Calculations on the reaction O-H* + MoO2Cl2 → O-MoO2Cl* + HCl at a full inhibitor layer of hexamethyldisilazane (bound by SiMe3(NHSiMe3) + H* → SiC3H9* + SiC3H11N; 2.8 per nm²) on non-crystalline SiO₂ with 4.1 surface OH groups per square nanometer (surface cell area 1.45 nm²) with optB88-vdW//r²SCAN+rVV10 (remark: not checked against measurements; one patch of a glass that a learned potential made; the slab has a lower form) yield a transition-state energy relative to the separated reactants of 0.72 eV, a transition-state energy relative to the adsorbed state of 1.26 eV, an energy of the adsorbed products relative to the separated reactants of 0.07 eV and a reaction energy to the fully separated products, referenced to the separated reactants of 0.28 eV.